bare ZrN(100) following bromine adsorption, 9.5 × 10¹⁴ cm⁻² Br added, reaction Br(g) → Br(surface), 0.84 nm² cell / r²SCAN+rVV10 (remark: not checked against measurements) / mean differential reaction energy over the range from zero to this coverage: -3.62 eV
adsorbate-free Cu(100), Cl atom (bonded to 4 Cu of the surface) of reacted SiH2Cl2 (split into ClH2Si (on Cu) and Cl (on Cu)), coverage 0.99 per nm² / PBEsol ΔSCF on r²SCAN+rVV10 geometries (remark: its lab check passed, but had no case like this; other products may be lower) / Cl 2p3/2 core-level binding energy relative to EF (calibrated against one experimental peak): 198.76 eV